Calculated properties

1. gaseous Ru(NH2)(hfac)(CO)2⁻, doublet, anion of: amidodicarbonyl(hexafluoroacetylacetonato)ruthenium: ωB97X-D3(BJ) Hirshfeld spin population ρs(amido) 0.07, Hirshfeld α−β spin population on the hexafluoroacetylacetonato ligand 0.07, Hirshfeld spin population per carbonyl ligand (minimum value) -0.02, highest Hirshfeld spin population on one carbonyl ligand -0.01